formula & symmetry & case & functional & remark & result \\
\hline
hydrogen-covered GaN(000-1) & - & reaction Mg(C5H5)2(g) + H* → MgC5H5* + C5H6(g) (exchange with a surface group; the molecule's C atom bonds to the surface group's H atom, and the rest of the molecule stays on the surface) at a surface N atom, 0.75 ML H coverage, 1.05 nm² surface cell & transition-state theory on r²SCAN+rVV10 & not checked against measurements; a lower path may exist & log10 of the rate constant in s⁻¹ from an intermediate at 700 °C 5.3; log10 of the rate constant in s⁻¹ from an intermediate at 900 °C 6.5; log10 of the rate constant in s⁻¹ from an intermediate at 1100 °C 7.4 \\
copper (Cu) & Fm-3m & Ru-O pair (Ru on Cu's site and interstitial O), supercell with 108 lattice sites & RPBE on rescaled r²SCAN geometries & not checked against measurements; only an order of magnitude, with no vibrational entropy & base-10 logarithm of the mass-action constant for pair formation at 100 °C (dilute solution, concentrations per host atom) 1.7; base-10 logarithm of the mass-action constant for pair formation at 400 °C (dilute solution, concentrations per host atom) 1.6 \\
gaseous ZrOI2 & - & name: diiodooxozirconium & ωB97M-V//ωB97X-D3(BJ) & - & contribution of zirconium 4d atomic orbitals to the molecular orbital holding the excess electron in the relaxed anion 69 %; contribution of zirconium 5s atomic orbitals to the molecular orbital holding the excess electron in the relaxed anion 26 %; r.m.s. radius of the attached electron's orbital in the geometry-optimised anion 1.7 Å \\
aqueous oxidation of the Si-Si bond of Si(OSiH3)3-SiH3 (a cluster model of silicon under its native oxide) by peracetic acid & - & 1 M etchant, +3 explicit H2O, multi-step oxidation & LC-ωPBE-D3(BJ)/SMD//B3LYP-D4 & this method missed its lab check & G(reactant complex) − G(separated reactants) at 25 °C 24.3 kJ mol⁻¹; Gibbs free energy of the intermediate (adduct) relative to the separated reactants at 25 °C 75.5 kJ mol⁻¹; free energy of the second transition state (formation of the Si-O bond, cleavage of the Si-Si and O-O bonds and 2 hydrogen transfers) with respect to the isolated reactants at 25 °C 100.3 kJ mol⁻¹; ΔG(separated reactants → product complex) at 25 °C -513.3 kJ mol⁻¹ \\
one Pd atom on free-standing monolayer 1H-MoS2 with one S vacancy in the upper face, at 4% biaxial tension & - & - & r²SCAN+rVV10 & this method missed its lab check & depth of the deepest binding site below the free-atom energy (positive if bound) 4.85 eV; transition-state energy for penetration relative to the free atom -1.16 eV; lowest-energy-site energy with respect to bulk palladium -0.42 eV; saddle-point energy for Pd permeation through the sheet, relative to bulk Pd 3.28 eV; relative energy of the deepest site (zero: adatom on pristine sheet) -1.97 eV; energy relative to an adatom on the pristine sheet at the transition state for passing through 1.73 eV \\
model SiOCH: methylated a-SiO2, 2.8 Si-CH3 nm⁻², 1.4 OH nm⁻² & - & butylamine adsorbed, surface cell area 1.45 nm² & transition-state theory on HSE06-D3(BJ)//r²SCAN+rVV10 & not checked against measurements; one patch of a glass that a learned potential made; the slab may have a lower form & Arrhenius activation energy of molecular desorption at 250 °C 1.03 eV; log10 k_des (k_des in s⁻¹) for desorption of the intact molecule at 150 °C 5.7; log10 k_des (k_des in s⁻¹) for desorption of the intact molecule at 250 °C 8.1; log10 k_des (k_des in s⁻¹) for desorption of the intact molecule at 350 °C 9.6; log10 k_des (k_des in s⁻¹) for desorption of the intact molecule at 450 °C 10.8 \\
bare a-HfO2 & - & etch step CF4(g) → CF3 (on 1 O) + F (on 1 Hf) (CF4 breaking its C-F bond), 1.19 nm² supercell & r²SCAN+rVV10 & not checked against measurements; one patch of a glass that a learned potential made & initial-state adsorption energy E_ads (negative values indicate binding) -0.50 eV; reaction energy from the separated reactants to the product -2.18 eV \\
bare tungsten(110) & - & reaction Hf(NEtMe)4 → Hf(NEtMe)3* + NEtMe* (Hf(NEtMe)4 = tetrakis(ethylmethylamido)hafnium) at a full inhibitor layer of butylphosphonic acid (bound by BuPO3H2 → PC4H10O3* + ½ H2; 5.4 per nm²), less one molecule per cell,, surface cell area 1.48 nm², p = 10 Pa & transition-state theory on optB88-vdW//r²SCAN+rVV10 & not checked against measurements; a surface atom is drawn up, over an unknown barrier; from a constrained structure, not a true saddle; its electronic state is in doubt; the inhibitors move aside, over an unknown barrier; the reference layer relaxed to a lower form; with estimated vibrations & log10 k_fwd (k_fwd in s⁻¹, adsorbed reactant) at 250 °C -101.9 \\
amorphous indium gallium zinc oxide with an atomic ratio of In:Ga:Zn = 5:1:6 & - & O atom (bonded to 2 In and 2 Zn; 2.86 Å from the defect) at an O vacancy (charge +2; the missing O was bonded to 4 In; nearest metals In at 1.7 Å, In at 2.1 Å, In at 2.3 Å, In at 2.5 Å and Zn at 3.2 Å) & r2SCAN & such values missed their lab check; a learned potential made the glass; includes a lasting rearrangement of the glass & ¹⁷O quadrupolar coupling constant C_Q 2.03 MHz; quadrupolar asymmetry parameter η_Q 0.86 \\
RuAl & Pm-3m & free-standing 0.78 nm thick (111) film, 9 atomic layers, both faces Al-terminated, with 6.5 Cl atoms/nm² adsorbed in an ordered layer on the top face, 300 K, current along [1-21] & r2SCAN & not checked against measurements & ballistic electrical conductance per unit transverse length 5.15 G₀/nm; G_ballistic/A 0.514 ×10¹⁵ S/m²; (G_bal/A)/(G_bal/A)_bulk 0.376; conductivity normalised by its bulk value at the same constant τ 0.225; ballistic conductance normalised by that of the bare film for the same transport direction 1.03 \\
aluminum (Al) & Fm-3m & P on Al's site at the top of the slip by 1/6[11-2] on (111) & RPBE on r²SCAN geometries & not checked against measurements & segregation energy at the site closest to the fault plane (negative = bound) -0.156 eV \\
AlF adsorbed on the Mo(111) surface & - & - & RPBE//rev-vdW-DF2 & the same calculation in rev-vdW-DF2 missed its lab check & chemisorption or physisorption energy (negative if bound) -2.71 eV; formation energy referenced to solid Al and gas-phase HF and H2 -2.65 eV \\